N vacancy with added F near the interface of Si<sub>3</sub>N<sub>4</sub> on the polar faces of GaN, 1.2 Å into the amorphous Si3N4 from interface 1, the Ga face, (0001), of GaN against Si3N4 by hybrid DFT (HSE06) (remark: one site in one model; not checked against measurements) => binding energy (positive if bound) relative to interstitial F 4.7 Å into the amorphous Si3N4 (Fermi level at the VBM of GaN) 4.31 eV, binding energy (positive if bound) relative to interstitial F 4.7 Å into the amorphous Si3N4 (Fermi level at mid-gap of GaN) 2.82 eV, binding energy (positive if bound) relative to interstitial F 4.7 Å into the amorphous Si3N4 (Fermi level at the CBM of GaN) 0.60 eV